DFT results

r²SCAN+rVV10 gives Co substituting for Li in K2LiSb (Cmcm) (1 in 8) a calculated largest energy gap near the Fermi level of 1.195 eV and a calculated energy separation between the highest filled and lowest empty states of 1.195 eV.
DFT-PBEsol predicts that Nb10LiGa7 (Cm) (far pair) (remark: doubtful: the cells may differ in a second way, such as a distortion that only some of them made, so their differences needn't come from the stated change) has an E(pair) − E(isolated defects) of -0.970 eV.
DFT-HSE06 gives a Ge-for-Si substitution (4-fold site) in Al1 La2 Pt4 Si3 (C222) (1 in 9) a N(E) within ~0.4 eV of E_F of 0.400 states/eV per atom.
DFT-HSE06 predicts that Ac2 Bi3 Li4 Rb2 Sb1 (Cm) has an E_f of -0.9 eV atom⁻¹.